Relaxed structures from a DFT study of the reaction B2H6 → H* + B2H5* (dissociative adsorption) on bare Al(111)

They can include metastable forms and reference structures, such as a clean host or a free molecule. Learned potentials proposed many of the starting structures, and made any amorphous part.

A slab (Al64B2H6), relaxed in r2SCAN+rVV10 with the first 32 atoms held:
72
Lattice="11.281 0 0 -5.6405 9.7696 0 0 0 25" pbc="T T F"
Al 0 1.628 6
Al 2.82 1.628 6
Al 5.641 1.628 6
Al 8.461 1.628 6
Al -1.41 4.071 6
Al 1.41 4.071 6
Al 4.23 4.071 6
Al 7.051 4.071 6
Al -2.82 6.513 6
Al 0 6.513 6
Al 2.82 6.513 6
Al 5.641 6.513 6
Al -4.23 8.956 6
Al -1.41 8.956 6
Al 1.41 8.956 6
Al 4.23 8.956 6
Al 1.41 0.814 8.303
Al 4.23 0.814 8.303
Al 7.051 0.814 8.303
Al 9.871 0.814 8.303
Al 0 3.257 8.303
Al 2.82 3.257 8.303
Al 5.64 3.257 8.303
Al 8.461 3.257 8.303
Al -1.41 5.699 8.303
Al 1.41 5.699 8.303
Al 4.23 5.699 8.303
Al 7.051 5.699 8.303
Al -2.82 8.141 8.303
Al 0 8.141 8.303
Al 2.82 8.141 8.303
Al 5.641 8.141 8.303
Al 5.642 0 10.588
Al 8.46 0 10.588
Al 11.277 0 10.582
Al 1.407 2.446 10.578
Al 4.235 2.445 10.581
Al 7.051 2.443 10.588
Al 9.869 2.443 10.587
Al -2.82 4.884 10.589
Al -0.001 4.886 10.588
Al 2.82 4.887 10.586
Al 5.641 4.886 10.587
Al -1.41 7.326 10.588
Al 1.41 7.328 10.588
Al 4.229 7.328 10.588
Al 7.051 7.325 10.586
Al -2.819 9.767 10.576
Al 0.001 1.627 12.897
Al 2.822 1.632 12.869
Al 5.641 1.628 12.904
Al 8.461 1.628 12.905
Al -1.409 4.069 12.905
Al 1.41 4.071 12.902
Al 4.231 4.072 12.901
Al 7.051 4.069 12.905
Al -2.821 6.511 12.905
Al -0.001 6.513 12.906
Al 2.82 6.513 12.906
Al 5.641 6.513 12.903
Al -4.232 8.953 12.887
Al -1.412 8.955 12.903
Al 1.409 8.955 12.907
Al 4.231 8.956 12.905
H 2.123 0.567 15.696
H 0.675 1.744 16.508
H 2.661 2.36 16.509
B 1.838 1.502 16.574
H -4.101 8.747 16.821
H -2.118 9.373 16.821
B -3.282 9.608 16.765
H 2.064 0.77 17.646

A slab (Al64B2H6), relaxed in r2SCAN+rVV10 with the first 32 atoms held:
72
Lattice="11.281 0 0 -5.6405 9.7696 0 0 0 25" pbc="T T F"
Al 0 1.628 6
Al 2.82 1.628 6
Al 5.641 1.628 6
Al 8.461 1.628 6
Al -1.41 4.071 6
Al 1.41 4.071 6
Al 4.23 4.071 6
Al 7.051 4.071 6
Al -2.82 6.513 6
Al 0 6.513 6
Al 2.82 6.513 6
Al 5.641 6.513 6
Al -4.23 8.956 6
Al -1.41 8.956 6
Al 1.41 8.956 6
Al 4.23 8.956 6
Al 1.41 0.814 8.303
Al 4.23 0.814 8.303
Al 7.051 0.814 8.303
Al 9.871 0.814 8.303
Al 0 3.257 8.303
Al 2.82 3.257 8.303
Al 5.64 3.257 8.303
Al 8.461 3.257 8.303
Al -1.41 5.699 8.303
Al 1.41 5.699 8.303
Al 4.23 5.699 8.303
Al 7.051 5.699 8.303
Al -2.82 8.141 8.303
Al 0 8.141 8.303
Al 2.82 8.141 8.303
Al 5.641 8.141 8.303
Al 8.461 0 10.588
Al 11.279 0 10.587
Al -1.411 2.443 10.588
Al 1.407 2.444 10.582
Al 4.232 2.443 10.578
Al 7.052 2.443 10.587
Al -2.82 4.886 10.589
Al -0.001 4.886 10.588
Al 2.82 4.887 10.586
Al 5.642 4.887 10.587
Al -4.231 7.326 10.588
Al -1.41 7.326 10.588
Al 1.411 7.328 10.587
Al 4.23 7.328 10.588
Al -2.821 9.767 10.58
Al 0.002 9.769 10.585
Al 0 1.628 12.904
Al 2.819 1.626 12.879
Al 5.641 1.628 12.898
Al 8.461 1.629 12.905
Al -1.411 4.072 12.905
Al 1.407 4.071 12.897
Al 4.23 4.069 12.894
Al 7.05 4.071 12.905
Al -2.821 6.514 12.908
Al -0.001 6.515 12.905
Al 2.82 6.512 12.903
Al 5.639 6.512 12.905
Al -4.233 8.954 12.899
Al -1.41 8.955 12.897
Al 1.41 8.956 12.904
Al 4.23 8.955 12.906
H 2.863 3.06 15.918
H 2.952 1.026 16.097
H 4.653 2.19 16.367
B 3.477 2.031 16.459
H 1.312 3.121 17.241
B 2.485 3.296 17.157
H 2.999 4.303 17.522
H 3.113 2.28 17.702

A slab (Al64B2H6), relaxed in r2SCAN+rVV10 with the first 32 atoms held:
72
Lattice="11.281 0 0 -5.6405 9.7696 0 0 0 25" pbc="T T F"
Al 0 1.628 6
Al 2.82 1.628 6
Al 5.64 1.628 6
Al 8.461 1.628 6
Al -1.41 4.071 6
Al 1.41 4.071 6
Al 4.23 4.071 6
Al 7.051 4.071 6
Al -2.82 6.513 6
Al 0 6.513 6
Al 2.82 6.513 6
Al 5.64 6.513 6
Al -4.23 8.956 6
Al -1.41 8.956 6
Al 1.41 8.956 6
Al 4.23 8.956 6
Al 1.41 0.814 8.303
Al 4.23 0.814 8.303
Al 7.051 0.814 8.303
Al 9.871 0.814 8.303
Al 0 3.257 8.303
Al 2.82 3.257 8.303
Al 5.64 3.257 8.303
Al 8.461 3.257 8.303
Al -1.41 5.699 8.303
Al 1.41 5.699 8.303
Al 4.23 5.699 8.303
Al 7.051 5.699 8.303
Al -2.82 8.141 8.303
Al 0 8.141 8.303
Al 2.82 8.141 8.303
Al 5.64 8.141 8.303
Al 1.409 2.444 10.574
Al 4.235 2.444 10.58
Al 7.051 2.442 10.588
Al 9.867 2.444 10.584
Al -2.821 4.885 10.589
Al -0.002 4.886 10.588
Al 2.821 4.886 10.587
Al 5.642 4.885 10.589
Al -4.23 7.326 10.589
Al -1.409 7.326 10.588
Al 1.411 7.327 10.588
Al 4.23 7.326 10.589
Al -2.819 9.765 10.581
Al 0.002 9.768 10.587
Al 2.82 9.768 10.588
Al 5.639 9.766 10.583
Al -0.005 1.628 12.877
Al 2.825 1.627 12.871
Al 5.642 1.627 12.903
Al 8.459 1.628 12.903
Al -1.412 4.071 12.907
Al 1.41 4.069 12.897
Al 4.23 4.07 12.904
Al 7.05 4.071 12.907
Al -2.82 6.514 12.907
Al 0.001 6.512 12.905
Al 2.82 6.512 12.906
Al 5.641 6.514 12.907
Al -4.23 8.957 12.904
Al -1.409 8.955 12.904
Al 1.411 8.954 12.906
Al 4.23 8.956 12.905
H 1.357 1.805 15.703
H 3.235 1.38 16.376
B 2.084 1.182 16.604
H 1.445 3.649 16.567
H 1.653 0.082 16.745
B 1 2.556 16.721
H -0.155 2.373 16.941
H 1.713 1.923 17.628

A slab (Al64B2H6), relaxed in r2SCAN+rVV10 with the first 32 atoms held:
72
Lattice="11.281 0 0 -5.6405 9.7696 0 0 0 25" pbc="T T F"
Al 0 1.628 6
Al 2.82 1.628 6
Al 5.641 1.628 6
Al 8.461 1.628 6
Al -1.41 4.071 6
Al 1.41 4.071 6
Al 4.23 4.071 6
Al 7.051 4.071 6
Al -2.82 6.513 6
Al 0 6.513 6
Al 2.82 6.513 6
Al 5.641 6.513 6
Al -4.23 8.956 6
Al -1.41 8.956 6
Al 1.41 8.956 6
Al 4.23 8.956 6
Al 1.41 0.814 8.303
Al 4.23 0.814 8.303
Al 7.051 0.814 8.303
Al 9.871 0.814 8.303
Al 0 3.257 8.303
Al 2.82 3.257 8.303
Al 5.64 3.257 8.303
Al 8.461 3.257 8.303
Al -1.41 5.699 8.303
Al 1.41 5.699 8.303
Al 4.23 5.699 8.303
Al 7.051 5.699 8.303
Al -2.82 8.141 8.303
Al 0 8.141 8.303
Al 2.82 8.141 8.303
Al 5.641 8.141 8.303
Al 8.46 0 10.573
Al -1.412 2.443 10.563
Al 7.049 2.445 10.564
Al 1.411 2.47 10.592
Al 4.232 2.47 10.605
Al -2.818 4.895 10.58
Al 0.027 4.875 10.606
Al 5.617 4.876 10.611
Al -4.226 7.325 10.577
Al -1.415 7.327 10.577
Al 1.406 7.325 10.569
Al 4.231 7.322 10.564
Al -5.638 9.765 10.575
Al -2.82 9.765 10.576
Al -0.004 9.767 10.577
Al 2.817 4.851 10.668
Al 2.814 1.614 12.843
Al -0.017 1.619 12.857
Al 5.662 1.612 12.861
Al 8.46 1.623 12.876
Al -1.424 4.066 12.863
Al 7.076 4.067 12.865
Al -2.821 6.521 12.892
Al -0.014 6.541 12.866
Al 5.651 6.54 12.859
Al 2.819 6.551 12.852
Al -4.232 8.955 12.886
Al -1.413 8.956 12.889
Al 1.409 8.963 12.884
Al 4.23 8.965 12.878
Al 4.273 4.074 13.147
Al 1.376 4.076 13.175
H 1.35 4.089 14.794
B 4.274 3.914 15.314
H 4.093 2.846 15.817
H 5.369 4.445 15.826
H 3.439 4.786 15.842
H 4.712 6.338 16.05
B 4.518 5.23 16.451
H 4.489 4.992 17.617

A slab (Al64B2H6), relaxed in r2SCAN+rVV10 with the first 32 atoms held:
72
Lattice="11.281 0 0 -5.6405 9.7696 0 0 0 25" pbc="T T F"
Al 0 1.628 6
Al 2.82 1.628 6
Al 5.641 1.628 6
Al 8.461 1.628 6
Al -1.41 4.071 6
Al 1.41 4.071 6
Al 4.23 4.071 6
Al 7.051 4.071 6
Al -2.82 6.513 6
Al 0 6.513 6
Al 2.82 6.513 6
Al 5.641 6.513 6
Al -4.23 8.956 6
Al -1.41 8.956 6
Al 1.41 8.956 6
Al 4.23 8.956 6
Al 1.41 0.814 8.303
Al 4.23 0.814 8.303
Al 7.051 0.814 8.303
Al 9.871 0.814 8.303
Al 0 3.257 8.303
Al 2.82 3.257 8.303
Al 5.64 3.257 8.303
Al 8.461 3.257 8.303
Al -1.41 5.699 8.303
Al 1.41 5.699 8.303
Al 4.23 5.699 8.303
Al 7.051 5.699 8.303
Al -2.82 8.141 8.303
Al 0 8.141 8.303
Al 2.82 8.141 8.303
Al 5.641 8.141 8.303
Al 0.005 -0.001 10.565
Al 2.814 0.025 10.614
Al 8.46 0 10.575
Al -1.408 2.447 10.569
Al 4.207 2.429 10.597
Al 7.052 2.448 10.574
Al -2.821 4.89 10.578
Al 0.022 4.865 10.606
Al 2.797 4.87 10.596
Al 5.646 4.89 10.575
Al -4.227 7.325 10.58
Al -1.419 7.319 10.58
Al 1.408 7.327 10.564
Al 4.236 7.326 10.577
Al -0.003 9.767 10.562
Al 1.441 2.46 10.672
Al 4.245 4.081 12.841
Al -0.037 1.612 12.851
Al 5.659 1.619 12.854
Al 8.45 1.625 12.882
Al -1.439 4.068 12.867
Al 7.051 4.073 12.883
Al -2.826 6.508 12.892
Al -0.004 6.526 12.863
Al 2.822 6.534 12.859
Al 5.641 6.515 12.888
Al -4.246 8.929 12.869
Al -1.398 8.936 12.863
Al 1.412 8.957 12.876
Al 4.224 8.952 12.883
Al 2.84 1.586 13.166
Al 1.391 4.095 13.172
H 1.395 4.12 14.791
B 2.696 1.58 15.338
H 3.194 2.691 15.84
H 3.6 0.775 15.868
H 1.643 1.363 15.857
H 5.115 2.096 16.037
B 4.019 1.873 16.457
H 3.8 1.844 17.626

A slab (Al64B2H6), relaxed in r2SCAN+rVV10 with the first 32 atoms held:
72
Lattice="11.281 0 0 -5.6405 9.7696 0 0 0 25" pbc="T T F"
Al 0 1.628 6
Al 2.82 1.628 6
Al 5.641 1.628 6
Al 8.461 1.628 6
Al -1.41 4.071 6
Al 1.41 4.071 6
Al 4.23 4.071 6
Al 7.051 4.071 6
Al -2.82 6.513 6
Al 0 6.513 6
Al 2.82 6.513 6
Al 5.641 6.513 6
Al -4.23 8.956 6
Al -1.41 8.956 6
Al 1.41 8.956 6
Al 4.23 8.956 6
Al 1.41 0.814 8.303
Al 4.23 0.814 8.303
Al 7.051 0.814 8.303
Al 9.871 0.814 8.303
Al 0 3.257 8.303
Al 2.82 3.257 8.303
Al 5.64 3.257 8.303
Al 8.461 3.257 8.303
Al -1.41 5.699 8.303
Al 1.41 5.699 8.303
Al 4.23 5.699 8.303
Al 7.051 5.699 8.303
Al -2.82 8.141 8.303
Al 0 8.141 8.303
Al 2.82 8.141 8.303
Al 5.641 8.141 8.303
Al 0.005 0.008 10.575
Al 8.46 0.001 10.576
Al -1.412 2.448 10.573
Al 1.417 2.48 10.607
Al 4.235 2.461 10.593
Al 7.047 2.455 10.566
Al 0.022 4.875 10.613
Al 2.806 4.871 10.615
Al 5.634 4.875 10.635
Al 8.448 4.886 10.57
Al -4.231 7.331 10.575
Al -1.416 7.324 10.576
Al 1.408 7.326 10.572
Al 4.234 7.327 10.568
Al -2.821 9.769 10.58
Al -0.001 9.761 10.566
Al 5.652 1.56 12.83
Al -0.017 1.63 12.867
Al 2.829 1.625 12.866
Al 8.443 1.631 12.879
Al -1.445 4.069 12.873
Al 7.036 4.076 12.938
Al -2.836 6.517 12.886
Al -0.011 6.52 12.865
Al 2.827 6.53 12.863
Al 5.645 6.564 12.862
Al -1.42 8.935 12.885
Al 1.417 8.943 12.882
Al -4.227 8.969 12.891
Al 4.222 8.974 12.881
Al 4.253 4.076 12.997
Al 1.407 4.075 13.22
B 5.483 3.946 14.824
H 1.364 4.087 14.836
H 6.701 4.044 14.932
H 5.145 2.879 15.537
H 5.003 4.829 15.702
B 4.826 3.768 16.46
H 3.65 3.666 16.607
H 5.602 3.742 17.361

A slab (Al64B2H6), relaxed in r2SCAN+rVV10 with the first 32 atoms held:
72
Lattice="11.281 0 0 -5.6405 9.7696 0 0 0 25" pbc="T T F"
Al 0 1.628 6
Al 2.82 1.628 6
Al 5.64 1.628 6
Al 8.461 1.628 6
Al -1.41 4.071 6
Al 1.41 4.071 6
Al 4.23 4.071 6
Al 7.051 4.071 6
Al -2.82 6.513 6
Al 0 6.513 6
Al 2.82 6.513 6
Al 5.64 6.513 6
Al -4.23 8.956 6
Al -1.41 8.956 6
Al 1.41 8.956 6
Al 4.23 8.956 6
Al 1.41 0.814 8.303
Al 4.23 0.814 8.303
Al 7.051 0.814 8.303
Al 9.871 0.814 8.303
Al 0 3.257 8.303
Al 2.82 3.257 8.303
Al 5.64 3.257 8.303
Al 8.461 3.257 8.303
Al -1.41 5.699 8.303
Al 1.41 5.699 8.303
Al 4.23 5.699 8.303
Al 7.051 5.699 8.303
Al -2.82 8.141 8.303
Al 0 8.141 8.303
Al 2.82 8.141 8.303
Al 5.64 8.141 8.303
Al 0.004 0.002 10.563
Al 2.816 0.025 10.61
Al 5.637 -0.001 10.563
Al 8.459 0 10.574
Al -1.41 2.447 10.569
Al 4.207 2.428 10.606
Al 7.051 2.446 10.577
Al -2.823 4.888 10.577
Al 0.021 4.867 10.608
Al 2.796 4.87 10.594
Al 5.644 4.886 10.577
Al -4.227 7.323 10.576
Al -1.418 7.321 10.579
Al 1.408 7.327 10.563
Al 4.235 7.326 10.575
Al 1.437 2.463 10.67
Al 4.241 4.083 12.848
Al -0.033 1.612 12.854
Al 5.667 1.618 12.861
Al 8.454 1.625 12.884
Al -1.44 4.069 12.865
Al 7.051 4.072 12.889
Al -2.827 6.511 12.892
Al -0.005 6.529 12.863
Al 2.821 6.533 12.857
Al 5.642 6.516 12.887
Al -4.248 8.934 12.854
Al -1.395 8.938 12.864
Al 1.413 8.957 12.875
Al 4.221 8.952 12.878
Al 2.839 1.592 13.149
Al 1.39 4.101 13.174
H 1.363 4.124 14.793
B 2.965 1.654 15.316
H 2.994 0.436 15.825
H 1.801 1.99 15.837
H 3.824 2.305 15.83
H 1.011 0.142 16.033
B 1.9 0.827 16.442
H 2.09 0.96 17.61
